Simulation summary

tetragonal Al$_{2}$GaInN$_{4}$ [P$\bar{4}$2m] (pressure: 7.5 GPa) was studied in optB86b-vdW, where its calculated electronic band gap equals 2.11 eV.

Within revPBE+D3(BJ), orthorhombic AlCu$_{6}$Sn [Pmm2] (uniaxial strain ∥ [001]: +3%, transverse dimensions constant) is found to have a DOS within ~0.2 eV of E$_{F}$ of 0.275 states/eV per atom.

Within DFT (PBE), HfTi2SiO8 [Pmmm] (at 5 GPa) is found to have a directional harmonic mean hole mass ⟨1/m$_{h}$*⟩⁻¹ of 2.237 mₑ.

Within MACE-MPA-0 (machine-learned potential), hexagonal GaIn$_{2}$LuO$_{6}$ [P$\bar{6}$m2] is found to have an elastic modulus C$_{44}$ of 64.64 GPa, a Poisson's ratio (Hill) of 0.337, a longitudinal sound velocity v$_{l}$ (polycrystalline) of 5.633 km s⁻¹, a transverse elastic wave velocity in the polycrystal of 2.791 km s⁻¹ and a θ$_{D}$ from the mean sound velocity of 394.9 K.

YPtSb [F-43m] (+1% biaxial strain in the (001) plane) was studied in PET-OMat-S (machine-learned potential), where its strain-induced change in total energy equals 2.551 meV per atom and its average in-plane stress (σ$_{xx}$ + σ$_{yy}$)/2 (tensile > 0) equals 1.665 GPa.

Within vdW-DF-cx, cubic InTi [Pm$\bar{3}$m] (in the HfIn lattice) (remark: doubtful) is found to have an average band velocity magnitude at E$_{F}$ of 2.337 10⁵ m/s.

rock-salt BaSe [Fm-3m] (+1.5% biaxial strain in the (001) plane) was studied in r²SCAN+D3(BJ), where its strain-induced change in total energy equals 4.421 meV per atom and its average in-plane stress (σ$_{xx}$ + σ$_{yy}$)/2 (tensile > 0) equals 1.417 GPa.

Within PBE+D3(BJ), trigonal S$_{6}$Sn$_{2}$V [P$\bar{3}$m1] (-1% strain applied along the [11$\bar{2}$0] axis) is found to have a DOS within ~0.2 eV of E$_{F}$ of 0.271 states/eV per atom, a spin polarization near the Fermi level of 86.51 %, a largest atomic spin magnetic moment of 1.160 Bohr magnetons, a strain-induced change in total energy of 0.695 meV per atom and a uniaxial normal stress (compression negative) of -1.157 GPa.

Within PET-OMAD-S (machine-learned potential), orthorhombic ordered Ta$_{0.25}$Nb$_{0.75}$P [Pmm2] is found to have a G$_{H}$ of 97.21 GPa, a VRH Young's modulus of 247.7 GPa, a Poisson's ratio (Hill) of 0.274, a longitudinal sound velocity v$_{l}$ (polycrystalline) of 6.331 km s⁻¹, a transverse elastic wave velocity in the polycrystal of 3.531 km s⁻¹ and a θ$_{D}$ from the mean sound velocity of 469.1 K.

Within DFT (PBEsol), MgCdSn2P4 [I-4] (+3% biaxial strain in the (001) plane) is found to have an a of 6.066 angstrom, a lattice parameter c of 11.07 angstrom, a density ρ of 4.061 g cm⁻³, an average nearest-neighbor distance of 2.540 angstrom, a distance from cadmium to the closest atom in its first coordination shell of 2.588 angstrom and a largest Cd–ligand distance in the first coordination shell of 2.588 angstrom.

monoclinic ordered Ga$_{0.25}$Al$_{0.75}$Sb [Cm] was studied in DFT (PBEsol), where its calculated electronic band gap equals 0.72 eV.

Within DFT (PBE), a sheet of SnBiSbTe4 (+1.5% biaxial strain in its plane) is found to have an ionization energy of 5.19 eV.